{"formula": "single Ni adatom at an A step (with a square microfacet) of Ir(111)", "xc": "transition-state theory on RPBE with r2SCAN+rVV10's prefactor", "remark": "the same calculation in r2SCAN+rVV10 missed its lab check on barriers; functionals disagree on its spin", "terrace site-to-site jump frequency per path at 25 °C [s⁻¹]": 2.1e+09, "terrace site-to-site jump frequency per path at 100 °C [s⁻¹]": 8.9e+09, "terrace site-to-site jump frequency per path at 250 °C [s⁻¹]": 4.7e+10, "terrace site-to-site jump frequency per path at 400 °C [s⁻¹]": 1.2e+11}
{"formula": "hydroxylated (101) face of α-cristobalite SiO2 with 4.9 OH nm⁻² present as single silanols", "case": "band of the Si-O stretch of OH bonded to Si (mixed with the bend of OH bonded to Si; motion of the slab's own bonds; 8 modes per cell) at the reacting site after the step O-MoOCl3* + H2O → O-MoOCl2(OH)* + HCl (earlier: MoOCl4 binds at O-H and loses Cl as HCl), simulation cell of 1.6 nm²", "xc": "GGA-PBEsol", "remark": "the product may have lower forms", "average length of the bonds undergoing the stretching vibration [Å]": 1.641}
{"formula": "ZrO2(-111) (monoclinic, hydroxylated, 2.3 terminal OH + 2.3 bridging OH + 2.3 H2O per nm²)", "case": "In atom (in C2H6In; bonded to 2 C, and to 2 O of the surface) of the adsorbed product of the step O-H* + InMe3 → O-InMe2* + CH4, surface coverage 0.75 nm⁻²", "xc": "r2SCAN ΔSCF on r2SCAN+rVV10 geometries", "remark": "its lab check passed, but had no case like this; its calibration, in a metal, may not carry over; the product may have lower forms", "In 3d5/2 BE (vs. E_vac of the adsorbate-free surface, one-point calibration to experiment) [eV]": 449.43}
{"formula": "wurtzite AlN", "sg": "P63mc", "case": "C on N's site next to C on N's site, charge -1, spin 1/2, about Cs symmetry, nucleus: Al with 3 N at 1.90 to 1.91 Å and 1 C at 1.96 Å, 4.71 Å from the atom with the most spin", "xc": "DD-PBE0 on HSE06 geometries", "remark": "the sign means little, as η is near 1", "²⁷Al C_Q [MHz]": 1.36}
{"formula": "m-HfO2", "case": "barium dopant on a hafnium site adjacent to a fluorine dopant on an oxygen site, O site in a shell of 3 Hf, mean radius 2.08 Å, charge states -2 and -3 with net moments of 1 μB and 0 μB respectively", "xc": "HISS", "remark": "it has rearranged away from the named sites; one charge is never the lowest (negative U); such values missed their lab check", "E(q = -2, R_eq of q = -3) − E(q = -2, R_eq of q = -2) [eV]": 0.95, "Huang–Rhys factor in charge state -2, starting from the geometry of charge state -3": 26, "effective vibrational quantum ħΩ at charge -2 along the generalized coordinate Q between charge states -2 and -3 [meV]": 30, "E(q = -3, R_eq of q = -2) − E(q = -3, R_eq of q = -3) [eV]": 0.85, "Huang–Rhys factor in charge state -3, starting from the geometry of charge state -2": 22, "effective vibrational quantum ħΩ at charge -3 along the generalized coordinate Q between charge states -2 and -3 [meV]": 30}
{"formula": "an O vacancy in amorphous In-Ga-Zn oxide (In:Ga:Zn = 1:3:2)", "case": "168-atom sample no. 1", "xc": "r2SCAN + transition-state theory", "remark": "a learned potential made the glass; not checked against measurements; corrected for the glass's own relaxation", "log10 of the Arrhenius prefactor of the diffusivity in cm²/s for charge +2 between 100 and 400 °C": -1.9}
{"formula": "gaseous PPhCl2", "case": "name: dichloro(phenyl)phosphine", "xc": "G0W0@ωB97X-D3(BJ)//ωB97X-D3(BJ)", "remark": "not checked against measurements", "binding energy of occupied level 16 counted down from the HOMO, degenerate levels counted once [eV]": 20.1, "binding energy of occupied level 17 counted down from the HOMO, degenerate levels counted once [eV]": 20.5, "binding energy of occupied level 18 counted down from the HOMO, degenerate levels counted once [eV]": 24.0, "binding energy of occupied level 19 counted down from the HOMO, degenerate levels counted once [eV]": 25.0, "binding energy of occupied level 20 counted down from the HOMO, degenerate levels counted once [eV]": 26.3, "binding energy of occupied level 21 counted down from the HOMO, degenerate levels counted once [eV]": 26.9}
{"formula": "Ru(0001) surface with a 1/4 ML p(2×2) oxygen adlayer in hcp hollow sites", "case": "C atom (bonded to H and 2 C; one of 5 alike) of intact adsorbed aniline, surface coverage 0.99 nm⁻²", "xc": "PBEsol ΔSCF on r2SCAN+rVV10 geometries", "remark": "not checked against measurements", "core-level C 1s binding-energy shift (relative to C bonded to H and 2 C in gaseous aniline, a mean over 5 such atoms, after adding the adsorbate-free surface's work function) [eV]": -0.37}
{"formula": "InAs(001)-β2(2×4), clean", "case": "reaction Zn(C2H5)2(g) → ZnC2H5* + C2H5* (dissociative adsorption) at the two atoms of one dimer (bare As and bare As), for a top dimer in a 2.96 nm² periodic cell", "xc": "r2SCAN+rVV10", "d(Zn-As) of the new bond, product [Å]": 2.41, "d(C-As) of the new bond, product [Å]": 2.00}
{"formula": "otherwise H-covered Si(001)-2×1", "case": "band of the Si-Si stretch of SiH3 bonded to Si (mixed with the motion of the slab's own bonds; one mode per cell) at the reacting site after the step Si2H6(g) → SiH3* + SiH3* (at the two atoms of one dimer (bare Si and bare C)), 2.4 nm² cell", "xc": "GGA-PBEsol", "remark": "the product may have lower forms; less sure, as it couples to atoms that were held", "harmonic frequency [cm^-1]": 438}
{"formula": "O vacancy with added 2 H near the interface of SiO2 on Si(001) (model 3)", "case": "0.4 Å into the a-SiO2 from interface 1", "xc": "r2SCAN meta-GGA", "remark": "one site in one model; one charge is only metastable; the same calculation in HSE06 missed its lab check", "+2/0 trap level above the silicon valence band edge [eV]": -0.76}
{"formula": "a Ga vacancy with added 3 H near the interface of amorphous Al2O3 on amorphous InGaZnO4", "case": "2.2 Å into the amorphous InGaZnO4 from interface 1", "xc": "HISS", "remark": "one site in one model; includes a wider rearrangement of the stack; not checked against measurements", "binding energy of 3 H relative to free atoms (positive = bound), in charge state +3 before and after [eV]": 13.77, "binding energy of 3 H relative to free atoms (positive = bound), in charge state +2 before and after [eV]": 13.72, "binding energy of 3 H relative to free atoms (positive = bound), in charge state +1 before and after [eV]": 12.36, "binding energy against dissociation into 3 free H atoms (positive = bound), at E_F = E_V + E_g/2 of amorphous InGaZnO4 [eV]": 13.38}
{"formula": "isolated slab with 8 metal-atom layers built from bulk P42/nmc Hf0.5Zr0.5O2 in the (112) orientation", "case": "indices based on a 3.6 × 3.6 × 5.2 Å unit cell, layered Hf/Zr ordering, 5 adsorbed H2O per face, 37 Å² surface cell", "xc": "r2SCAN+rVV10", "remark": "not checked against measurements; it may have no barrier to the lower form; only metastable", "surface stress f_xx (x along the 5.06 Å cell edge, tensile > 0) [N/m]": -0.68, "surface stress perpendicular to the 5.06 Å cell edge (tensile positive) [N/m]": -0.95, "absolute in-plane shear surface stress parallel to the 5.06 Å cell edge [N/m]": 0.60}
{"formula": "wz-Al0.67Sc0.33N:Mg,Hf with 4.17% Mg and 4.17% Hf as percentages of all cation sites", "case": "unstressed, one Al28Sc16Hf2Mg2N48 SQS, +P to −P along the lowest unconstrained path located, 48 f.u. switched", "xc": "r2SCAN+rVV10", "remark": "not checked against measurements; its saddle is one of uniform reversal", "ferroelectric switching barrier [meV per formula unit]": 45.2}
{"formula": "amorphous ternary oxide containing indium and zinc in a mole ratio of 5 to 1", "case": "O atom (bonded to 2 In and 1 Zn; 1.75 Å from the defect) at interstitial H (charge +1; as a hydroxyl; nearest metals Zn at 2.4 Å, In at 2.6 Å, Zn at 2.7 Å, In at 2.7 Å and In at 2.8 Å)", "xc": "LAK on r2SCAN geometries", "remark": "such values missed their lab check; a learned potential made the glass", "¹⁷O quadrupole coupling C_Q (eQV_zz/h) [MHz]": -3.30}
{"formula": "hydroxylated anatase TiO2(001) surface with a terminal OH density of 4.7 nm⁻²", "case": "reaction OH* + N2H4 → NHNH2* + H2O (surface group's replacement), surface supercell of 1.28 nm²", "xc": "r2SCAN+rVV10", "transition-state interatomic distance of the H–O bond made in the reaction [Å]": 1.15, "transition-state interatomic distance of the Ti–N bond made in the reaction [Å]": 2.03, "transition-state interatomic distance of the N–H bond broken in the reaction [Å]": 1.35, "transition-state interatomic distance of the Ti–O bond broken in the reaction [Å]": 2.37, "lower limit of the transition-state imaginary frequency [cm^-1]": 700}
{"formula": "SiC", "sg": "P63mc", "case": "P_C at the Si-core 30° Shockley partial in the basal plane, 4H polytype, Burgers vector 1/3⟨1-100⟩, line along ⟨11-20⟩, glide plane (0001), core structure: glide set, with its core atoms paired along the line, one defect per 12.3 Å of line", "xc": "dielectric-dependent r2SCAN hybrid on r2SCAN geometries", "remark": "the same calculation in r2SCAN missed its lab check in Si", "defect–dislocation interaction energy at defect charge q = +1, with attraction counted as positive [eV]": 1.01}
{"formula": "P21/c HfO2 with 3.12% of the cations replaced by Ba and 6.25% by Ta", "case": "zero pressure, one Hf29Ta2BaO64 SQS", "xc": "GGA-PBEsol", "remark": "not checked against measurements", "energy relative to the polar orthorhombic Pca2_1 phase [meV per formula unit]": -51.4}
{"formula": "SiH3CH3 adsorbed on Si-terminated NbSi2(10-12) precovered with 7.8 CH3O per nm²", "case": "1.53 nm² cell", "xc": "RPBE//rev-vdW-DF2", "remark": "the same calculation in rev-vdW-DF2 missed its lab check on clean surfaces; the surface itself rearranges; an adsorbed state may be short-lived; it binds differently on the clean surface", "ΔΔE_ads vs. clean surface (positive = weaker binding) [eV]": 0.24}
{"formula": "gas-phase dissociative electron attachment e⁻ + Cu(allyl)2 → Cu(allyl) + allyl⁻", "xc": "CCSD(T)//ωB97X-D3(BJ)", "remark": "not checked against measurements", "thermochemical threshold at 0 K [eV]": 1.21}
{"formula": "MgO", "case": "hafnium dopant on a magnesium site, q = +1, S = 1/2, n_def = 1 × 10²⁰ cm⁻³, no scattering by free electrons or holes", "xc": "HSE06 (partly with r2SCAN force constants) + T-matrix and Boltzmann transport", "remark": "the same calculation in r2SCAN missed its lab check on dopants that give free carriers; the defect's scattering is probably a little low; leaves out scattering by the defect's spin or reorientation", "mean phonon-defect scattering rate at 2 THz (force-constant perturbation only) [ns⁻¹]": 0.82, "mean phonon-defect scattering rate at 3 THz (force-constant perturbation only) [ns⁻¹]": 4.7, "mean phonon-defect scattering rate at 4 THz (force-constant perturbation only) [ns⁻¹]": 16, "mean phonon-defect scattering rate at 6 THz (force-constant perturbation only) [ns⁻¹]": 46, "mean phonon-defect scattering rate at 8 THz (force-constant perturbation only) [ns⁻¹]": 69, "mean phonon-defect scattering rate at 12 THz (force-constant perturbation only) [ns⁻¹]": 160}
{"formula": "amorphous sp²-bonded BN", "case": "reaction B-N + HCl → B-Cl + H-N of one molecule with one B-N bond, lowest found in a search over such bonds", "xc": "r2SCAN+rVV10", "remark": "barely checked against measurements; the glass is a bond-switching model; probably about 0.2 eV too low, to judge by coupled cluster on molecules; the molecule may have easier ways to react", "E(TS) − E(free molecule) − E(empty glass) [eV]": -0.54}
{"formula": "O vacancy with added H near the interface of amorphous HfO2 on monolayer MoS2", "case": "1.1 Å into the a-HfO2 from interface 1", "xc": "HSE06+D3(BJ)", "remark": "one site in one model; one charge is only metastable; includes a wider rearrangement of the stack; its depth differs with its charge; this method missed its lab check", "E_t − E_V (+1/-2, ML MoS2) [eV]": 2.44, "E_t − E_V (-1/-2, ML MoS2) [eV]": 2.38, "E_t − E_V (-2/-3, ML MoS2) [eV]": 2.81}
{"formula": "amorphous ternary oxide containing indium and gallium in a mole ratio of 1 to 1", "case": "O atom (bonded to 3 Ga; 3.20 Å from the defect) at interstitial H (charge +1; as a hydroxyl; nearest metals Ga at 2.4 Å, Ga at 2.7 Å, In at 2.8 Å, In at 2.8 Å and In at 2.8 Å)", "xc": "r2SCAN meta-GGA", "remark": "such values missed their lab check; a learned potential made the glass", "¹⁷O quadrupole coupling C_Q (eQV_zz/h) [MHz]": 5.16, "quadrupolar asymmetry parameter η_Q": 0.58}